monoclinic CsCuPSe3 [P2_1/c, monoclinic] was studied in r2SCAN+rVV10, where its effective mass of electrons equals 0.70 mₑ.
monoclinic Li3Pb2PaS6 [C2/m, monoclinic] was studied in r²SCAN, where its effective mass of electrons equals 42.00 mₑ.